Computed values

Formula & System & Method & Remark & Result \\
\hline
O vacancy near the interface of amorphous HfO2 on monolayer WSe2 & 2.0 Å into the amorphous HfO2 from interface 1, total charge +2, reaction: H in the O vacancy + H on a nearby anion → the vacancy + H2 & HSE06+D3(BJ) & one path at one site in one model; an end point may not be fully relaxed; the reactants have a lower arrangement; not checked against measurements & forward barrier 1.00 eV; reaction energy (final less initial state) 0.74 eV \\
a-SiO2 slab with 4.1 surface OH per nm² & bis(ethylcyclopentadienyl)ruthenium adsorbed on a full inhibitor layer of benzotriazole (bound by benzotriazole + OH* → C6H4N3* + H2O; 2.1 per nm²), less one molecule per cell,, 1.45 nm² supercell & HSE06-D3(BJ)//r2SCAN+rVV10 & not checked against measurements; a better pose may have been missed; one patch of a glass that a learned potential made; the reference layer relaxed to a lower form; the slab has a lower form & molecular adsorption energy (negative if bound) -0.94 eV \\